Computed values

Calculations on Sc(Hf)-Si(Hf) in ordered Hf0.5Zr0.5O2 (Pc, no. 7) (polar orthorhombic phase, Hf and Zr in alternate (001) planes, charge 0, spin 1/2, about C1 symmetry, nucleus: O with 1 Sc at 2.04 Å, 1 Zr at 2.10 Å and 1 Hf at 2.17 Å, 2.93 Å from the atom with the most spin) with DD-PBE0 on HSE06 geometries (remark: a lower, rearranged state exists) yield a ¹⁷O A_iso of -4.45 MHz, a ¹⁷O dipolar hyperfine coupling T (A∥ = a_iso + 2T) of -3.83 MHz, a nuclear quadrupole coupling constant of ¹⁷O of 1.35 MHz and a spin-up minus spin-down electron count in the atom's Voronoi cell of 0.021 electrons.
With r2SCAN+rVV10, we obtain for a 5-atom Fe cluster on β-Si3N4(10-10) with 4.5 NH2 and 4.5 NH per nm² (lowest form found, unreacted with the surface) (remark: this method missed its lab check; rests on an intact structure that is metastable against reacting with the surface) an energy cost of dividing into two surface-bound clusters with 3 and 2 atoms of 3.70 eV.
With B2GP-PLYP-D3(BJ)//ωB97X-D3(BJ), we obtain for the gas-phase ion-pair formation e⁻ + IrCp(NCMe) → IrCp⁻ + MeCN⁺ + e⁻ (NCMe: acetonitrile) (remark: not checked against measurements) a thermochemical threshold E_th(0 K) of 14.19 eV.
Calculations on gaseous Ti(GeH3)(NMe2)3 (name: tris(dimethylamido)(germyl)titanium) with binary-encounter-Bethe (BEB) theory on G0W0 levels//ωB97X-D3(BJ) (remark: not checked against measurements) yield a total electron-impact ionization cross section at the peak of 35.7 Å² and an electron energy at the ionization cross section maximum of 70 eV.
Calculations on a surface O atom (bonded to Si, and to Hf of the adsorbate; 0.1 Å above the adsorbate-free surface's top heavy atom) beside the adsorbed product of the step HfCl4 → HfCl3* + Cl* on siloxane-terminated α-quartz SiO2(0001) surface (coverage 0.70 per nm²) with r2SCAN+rVV10 (remark: the product may have lower forms) yield an O–Si bond length of 1.61 Å and a surface–adsorbate O–Hf bond length of 2.01 Å.
With harmonic transition-state theory on r2SCAN+rVV10//rev-vdW-DF2, we obtain for Ru(acac)3(ads) → Ru(CH3C(O)CHC(CH2)O)(acac)2(ads) + H(ads) on CO-precovered Ru(10-15) (5.9 CO/nm²) (1.69 nm² cell, acac: acetylacetonate) (remark: the same calculation in rev-vdW-DF2 missed its lab check on clean surfaces' barriers; any barrier to entering the layer is left out; may be too fast, as any rise to the separated fragments isn't counted) a common logarithm of the reaction probability per surface collision from the gas phase at 300 °C, layer blocking not included of 0.0.
With r2SCAN + Landauer transport, we obtain for Mn substituting for Al at the Σ7 (321)[-111] symmetric tilt grain boundary in CsCl-type RuAl (1.0 solute atoms per nm²) (remark: this method missed its lab check on pure metals' clean boundaries; the solute hardly binds there; the solute's site lies off the boundary plane; what a magnetic solute adds depends strongly on the functional; may not be converged) an AR_↑ of 2.59 fΩ m² and a spin-resolved specific resistance (spin down) of 2.62 fΩ m².
Calculations on the etch reaction BaF2(s) + 2 CO(g) → BaF2(CO)2(g) of bulk BaF2 (Fm-3m) with HSE06-D3(BJ)//r2SCAN+rVV10 (remark: only r2SCAN+rVV10 has a lab check's verdict) yield a ΔE_overall per atom removed of 3.59 eV.